First-principles data

[r²SCAN ΔSCF] amorphous oxide with a metal composition of In:Ga:Zn = 2:3:1, Ga atom (neighbours O at 1.88, 1.90 and 1.90 Å; H at 1.53 Å; nearest metal Ga at 3.06 Å; 1.53 Å from the defect) at interstitial H (charge -1; as H on metal; nearest metals Ga at 1.5 Å, Ga at 2.4 Å, Ga at 2.8 Å, Ga at 3.1 Å and Ga at 3.3 Å) (remark: not checked against measurements; a learned potential made the glass; usually not the lowest form at this charge; includes a lasting rearrangement of the glass; without the cell's charged background, about 0.2 eV higher per unit of positive charge): Ga 2p core-level binding energy shift relative to the Ga average in the defect-free film = -0.02 eV
[HSE06 ΔSCF on r²SCAN geometries] amorphous Ga-Zn oxide (Ga:Zn = 5:1), Ga atom (neighbours O at 1.84, 1.84 and 1.87 Å; H at 1.55 Å; nearest metal Ga at 2.78 Å; 1.55 Å from the defect) at an O vacancy holding two H (charge 0; as two H on metals; the missing O was bonded to 3 Ga; nearest metals Ga at 1.7 Å, Ga at 1.9 Å, Ga at 2.3 Å, Ga at 3.3 Å and Ga at 3.4 Å) (remark: not checked against measurements; a learned potential made the glass): Ga 2p core-level binding energy shift relative to the Ga average in the defect-free film = -0.11 eV
[HSE06 ΔSCF on r²SCAN geometries] amorphous In-Ga-Zn oxide (In:Ga:Zn = 5:1:6), Ga atom (neighbours O at 1.82, 1.86, 1.87 and 1.91 Å; nearest metal In at 3.00 Å), defect-free, quenched sample 7 (remark: not checked against measurements; a learned potential made the glass): Ga 2p core-level binding energy shift relative to the Ga average in the defect-free film = 0.22 eV
[LAK ΔSCF on r²SCAN geometries] amorphous Ga-Zn oxide (Ga:Zn = 1:1), Ga atom (neighbours O at 1.81, 1.83, 1.85 and 1.87 Å; nearest metal Zn at 3.17 Å; 2.56 Å from the defect) at interstitial H (charge +1; as a hydroxyl; nearest metals Ga at 2.4 Å, Zn at 2.5 Å, Ga at 2.6 Å, Zn at 3.1 Å and Zn at 3.1 Å) (remark: not checked against measurements; a learned potential made the glass; includes a lasting rearrangement of the glass; without the cell's charged background, about 0.2 eV higher per unit of positive charge): Ga 2p core-level binding energy shift relative to the Ga average in the defect-free film = 0.21 eV
[HSE06 ΔSCF on r²SCAN geometries] Ga2O3 in the amorphous phase, Ga atom (with a share of the trapped electrons; neighbours O at 1.91, 1.91 and 1.92 Å; nearest metal Ga at 2.53 Å; 1.49 Å from the defect) at an O vacancy with one H 3.0 Å away (charge -1; as H on metal; the missing O was bonded to 3 Ga; the metals nearest to the vacant site are Ga at 1.5 Å, Ga at 1.8 Å, Ga at 2.3 Å, Ga at 3.2 Å and Ga at 3.5 Å) (remark: not checked against measurements; a learned potential made the glass; metals trap two of the electrons; without the cell's charged background, about 0.2 eV higher per unit of positive charge): Ga 2p core-level binding energy shift relative to the Ga average in the defect-free film = -0.34 eV
[r²SCAN ΔSCF] 4H-SiC, pair made of a substitutional Be impurity at the Si site and a substitutional Ga impurity at the Si site (BeSi–GaSi), 4H polytype, charge -1, on the Si site with 4 C at 1.89 to 1.90 Å, atom: Ga with 4 C at 1.98 to 2.06 Å, part of the defect (remark: such values missed their lab check, which had only other elements; the ground state's spin is unsure): Ga 2p BE shift referenced to the gallium-on-silicon defect with charge -1 = 0.20 eV, initial-state Ga 2p binding-energy shift with respect to the Ga_Si defect with charge -1 = 0.40 eV, core-hole screening contribution to the Ga 2p binding-energy shift with respect to substitutional Ga_Si with charge -1 = -0.20 eV
[HSE06 ΔSCF on r²SCAN geometries] amorphous GaZnO_x (Ga/Zn = 2/1), Ga atom (neighbours O at 1.84, 1.89 and 1.89 Å; H at 1.56 Å; nearest metal Zn at 3.15 Å; 1.56 Å from the defect) at an O vacancy holding two H (charge 0; as two H on metals; the missing O was bonded to 2 Ga and 1 Zn; nearest metals Ga at 2.0 Å, Zn at 2.0 Å, Ga at 2.3 Å, Ga at 3.2 Å and Ga at 3.2 Å) (remark: not checked against measurements; a learned potential made the glass): Ga 2p core-level binding energy shift relative to the Ga average in the defect-free film = -0.22 eV
[HSE06 ΔSCF on r²SCAN geometries] amorphous oxide with a metal composition of In:Ga:Zn = 1:3:6, Ga atom (neighbours O at 1.80, 1.86 and 1.92 Å; H at 1.62 Å; nearest metal Zn at 2.89 Å; 1.6 Å from the defect) at an O vacancy holding two H (charge +2; as one H on metal and a hydroxyl; the missing O was bonded to 1 Ga and 3 Zn; nearest metals Ga at 1.6 Å, Zn at 2.1 Å, Zn at 2.1 Å, Zn at 2.6 Å and In at 3.4 Å) (remark: not checked against measurements; a learned potential made the glass; without the cell's charged background, about 0.2 eV higher per unit of positive charge): Ga 2p core-level binding energy shift relative to the Ga average in the defect-free film = 0.61 eV